First-principles data

Sb on Si's site next to Te on Si's site in diamond cubic Si (Fd-3m) (charge 0, spin 1/2, about C3v symmetry, nucleus: Si with 4 Si at 2.35 to 2.36 Å, 5.72 Å from the atom with the most spin, mean of 6 alike) was studied in r2SCAN on HSE06 geometries (remark: the cell is far too small for this state; the isotropic part lacks core polarization), where its ²⁹Si a_iso equals -20.6 MHz and its b(²⁹Si) (A∥ = a + 2b) equals -0.35 MHz.

The Mg-C pair (Mg(Si)–C(Si)) in 4H-SiC (P63mc, No. 186) (4H polytype, charge +1, spin 3/2, on the hexagonal site of Si and the quasi-cubic site of Si, about Cs symmetry, nucleus: Si with 4 C at 1.85 to 1.89 Å, 4.48 Å from the atom with the most spin, mean of 2 alike) was studied in DD-PBE0 on HSE06 geometries (remark: the isotropic part lacks core polarization), where its ²⁹Si a_iso equals 8.86 MHz and its b(²⁹Si) (A∥ = a + 2b) equals -0.67 MHz.